* the fifth transition state in the aqueous cleavage of the Si-N bond of Si(NH2)2(OH)-NH2 (a cluster model of silicon nitride) by HF with HCl, 3 further explicit waters, etchant at 1 mol/L, its parts already together, associative path; at this point: Si-N breaks: ωB97M-V/SMD//B3LYP-D4 WBI(Si–N_leaving) 0.11, IAO-derived charge of the silicon center 1.88 e, IAO partial charge of the leaving nitrogen atom -0.85 e
* the first transition state in the aqueous cleavage of the Si-N bond of Si(NH2)2(OH)-NHSiH3 (a cluster model of silicon nitride) by water, 6 further explicit waters, in pure water, associative path; at this point: Si-O forms: ωB97M-V/SMD//B3LYP-D4 WBI(Si–N_leaving) 0.76, IAO-derived charge of the silicon center 1.75 e, IAO partial charge of the leaving nitrogen atom -1.19 e, bond order (Wiberg) of the nascent Si–O bond 0.18
* third transition state in the aqueous cleavage of the Si-N bond of Si(NH2)(OH)2-NHSiH3 (a cluster model of silicon nitride) by HF2⁻ with NH4⁺, 3 further explicit waters, etchant at 1 mol/L, its parts already together, associative path; at this point: H transfer: ωB97M-V/SMD//B3LYP-D4 WBI(Si–N_leaving) 0.44, IAO-derived charge of the silicon center 1.86 e, IAO partial charge of the leaving nitrogen atom -0.94 e
* sixth intermediate in the aqueous cleavage of the Si-N bond of SiF2-NH in the ring SiF2NH(SiH2NH) (a cluster model of silicon nitride) by water (helped by H3PO4), 3 further explicit waters, etchant at 1 mol/L, associative path; at this point: adduct: ωB97M-V/SMD//B3LYP-D4 WBI(Si–N_leaving) 0.35, IAO-derived charge of the silicon center 1.93 e, IAO partial charge of the leaving nitrogen atom -0.97 e, Si-O WBO (newly formed bond) 0.72